Computed values

PBEsol on rescaled r2SCAN geometries gives a free-standing 3.08 nm thick (100) film of Ag (space group Fm-3m) (15 atomic layers) an electronic density of states at the Fermi energy, N(E_F) of 0.265 states/(eV atom). DD-PBE0 on HSE06 geometries predicts that a Ti-for-Hf substitution in baddeleyite-type hafnia (charge -2, spin 1, about C1 symmetry, nucleus: O with 3 Hf at 2.10 to 2.18 Å and 1 Ti at 2.25 Å, 2.25 Å from the atom with the most spin) has a Fermi contact hyperfine coupling a_iso of ¹⁷O of 1.90 MHz, a ¹⁷O anisotropic HFCC A_aniso (A∥ = A_iso + 2A_aniso) of -0.92 MHz and a site spin magnetisation (Voronoi-cell integration) of 0.040 electrons. r2SCAN + Landauer transport gives B solute at a symmetric Σ11 (113)/[1-10] tilt boundary in BCC Mo (interstitial impurity, 3.04 impurity atoms per nm²) (remark: this method missed its lab check on pure metals' clean boundaries; may not be converged) an additional specific resistance due to the solute of 0.074 fΩ m², a RA product of 0.932 fΩ m², a mean electron reflectance of 53.2 % and a Landauer–Büttiker conductance per unit area of 0.5708 ×10¹⁵ S/m². PBE0-D3(BJ) gives the gas-phase reaction Nb(OMe)5 + NH3 → Nb(NH2)(OMe)4 + MeOH (remark: not checked against measurements; the saddle lies below the separated products; the barrier from the reactants' complex may be much higher) a single-step enthalpy barrier at 298 K from separated reactants of 8.0 kJ/mol and a S(TS) − ΣS(separated reactants) at 298 K and 1 bar, one step of -167 J/(mol K). r2SCAN+rVV10 predicts that a top Si atom (originally bonded to 3 O and 1 F) carrying 1 CF3COO (the surface has 1 F fewer) on α-cristobalite SiO2(101), θ(F) = 4.9 nm⁻² (1.63 nm² surface cell) has a Bader net atomic charge (NAC) of Si of 3.36 e, a total ligand charge by Bader partitioning of -0.85 e, an outward displacement of the Si atom of 0.00 Å, a bond length from the Si atom to its nearest bonded surface atom of 1.60 Å and a number of unbroken bonds between the Si atom and the surface of 3. harmonic transition-state theory on optB88-vdW//rev-vdW-DF2 predicts that the elementary step SiHI* → SiI* + H* at the Co/Si-terminated (100) surface of CoSi (remark: the same calculation in rev-vdW-DF2 missed its lab check on barriers) has a lg(k_rev/s⁻¹) at 300 °C, site-normalised, unit coverages of 12.5. HSE06-D3//r2SCAN+rVV10 gives Cl2 adsorbed on a bare GaN(10-10) slab (coverage 1.01 per nm², reacted: split into Cl (on N) and Cl (on Ga), 1 Cl-Cl bond opened) (remark: not checked against measurements; other products may be lower) a ΔE_ads, reactive, from the gas phase (exothermic < 0) of -3.27 eV. PBEsol gives magnesium- and tantalum-codoped wurtzite AlN, with 25% and 12.5% of cation sites occupied, respectively (zero pressure, one Al30Mg12Ta6N48 SQS) a static k value perpendicular to the c-axis at fixed strain of 9.48 and a static dielectric constant along c at fixed strain of 12.12. scalar-relativistic PBE0 predicts that an isolated pair of neutral Nb and Lu atoms (lowest electronic state found, head-on collision, by centre-of-mass energy) (remark: not checked against measurements) has a classical turning point at 1 eV of 1.904 Å, a classical turning point at 3 eV of 1.799 Å, a classical turning point at 10 eV of 1.615 Å, a classical turning point at 30 eV of 1.410 Å, a classical turning point at 100 eV of 1.155 Å and a classical turning point at 300 eV of 0.929 Å. HSE06 on r2SCAN geometries predicts that an O atom (neighbours Ga at 1.89 Å (which has 4 O), Ga at 1.97 Å (3 O), Zn at 2.15 Å (5 O), Zn at 2.18 Å (4 O); 2.55 Å from the defect) at an O vacancy holding one H (charge -1; as H on metal; the missing O was bonded to 2 Ga and 1 Zn; nearest metals Ga at 1.8 Å, Zn at 2.0 Å, Ga at 2.4 Å, Zn at 2.5 Å and Zn at 3.1 Å) in amorphous oxide with a metal composition of In:Ga:Zn = 1:3:6 (remark: such values missed their lab check; a learned potential made the glass; it may ionize in a larger cell; metals trap two of the electrons, and in HSE06 such forms are almost never as stable as charge +1) has a C_Q (e²qQ/h) of ¹⁷O of -1.21 MHz and an asymmetry η_Q of the quadrupole coupling tensor of 0.37. binary-encounter-Bethe (BEB) theory on Hartree-Fock orbitals with an ωB97M-V threshold gives gaseous TiMe3 (name: trimethyltitanium) (remark: not checked against measurements; Hartree-Fock's electronic state may differ from DFT's) an electron-impact total ionization cross section (TICS) at 50 eV of 12.8 Å², an electron-impact total ionization cross section (TICS) at 70 eV of 13.4 Å², an electron-impact total ionization cross section (TICS) at 100 eV of 13.0 Å², an electron-impact total ionization cross section (TICS) at 200 eV of 10.2 Å², an electron-impact total ionization cross section (TICS) at 500 eV of 5.96 Å² and an electron-impact total ionization cross section (TICS) at 1000 eV of 3.61 Å². r2SCAN gives a Zn atom (bonded to 5 O at 1.93 to 2.32 Å) in amorphous oxide with a metal composition of In:Ga:Zn = 3:1:2 (pristine, quenched model 7) (remark: such values missed their lab check; a learned potential made the glass) a ⁶⁷Zn quadrupolar coupling constant C_Q of 21.1 MHz and an asymmetry η_Q of the quadrupole coupling tensor of 0.47.